| Crystal | Space group | System | Method | Average distance from In to its 6 nearest neighbors [Å] | Average distance from Pb to its 6 nearest neighbors [Å] |
|---|---|---|---|---|---|
| Ir4In3Pb3 | P2/m | 1 + 1 superlattice | DFT-r2SCAN | 2.864 | 2.870 |